* Ru_Co substitution at the Σ11 (113)[1-10] STGB in CaF2-type CoSi2, solute coverage 1.07 atoms/nm²: RPBE (remark: not checked against measurements) segregation energy from the same sort of site in bulk CoSi2 (negative if bound) at the most stable site -1.22 eV